DFT results

| formula | space group | method | result |
|---|---|---|---|
| Gd4Mg2Cu3 | Cmmm | r²SCAN | mass per unit volume 6.69 g/cm^3; energy relative to the most stable decomposition products 30 meV/atom; cohesive energy (E$_{coh}$) 3.60 eV atom⁻¹; Fermi-level density of states 0.75 per eV per atom |
| Pb3I5Cl | P-1 | PBE | mass per unit volume 3.73 g/cm^3; energy relative to the most stable decomposition products 19 meV/atom; cohesive energy (E$_{coh}$) 2.61 eV atom⁻¹ |